DFT results

O vacancy with added S near the amorphous Al2O3/amorphous In3GaZn2O8 interface (0.4 angstroms inside the In3GaZn2O8 (amorphous) from interface 1) was studied in HISS (remark: one site in one model; the glass itself may hold the carrier; the passivant doesn't stay bonded at the defect; includes a wider rearrangement of the stack; an unsure charge correction; its depth differs with its charge; the same calculation in HSE06 missed its lab check), where its transition level above valence band of amorphous In3GaZn2O8 (+6/+4) equals 2.35 eV and its transition level above valence band of amorphous In3GaZn2O8 (+6/0) equals 2.50 eV.
N on O's site near the interface of amorphous HfO2 on amorphous In3GaZn2O8 (2.6 Å into the amorphous In3GaZn2O8 from interface 1, at a site bonded to 3 In + 1 Zn) was studied in HSE06 (remark: one site in one model; the glass itself may hold the carrier; includes a wider rearrangement of the stack; not converged with the cell's size; its depth differs with its charge; this method missed its lab check), where its transition level above valence band of amorphous In3GaZn2O8 (+5/+4) equals 1.74 eV, its transition level below conduction band of amorphous In3GaZn2O8 (+5/+4) equals 0.53 eV, its transition level above valence band of amorphous HfO2 (+5/+4) equals 2.05 eV, its transition level below conduction band of amorphous HfO2 (+5/+4) equals 3.50 eV, its transition level above valence band of amorphous In3GaZn2O8 (+4/-1) equals 1.79 eV and its transition level below conduction band of amorphous In3GaZn2O8 (+4/-1) equals 0.48 eV.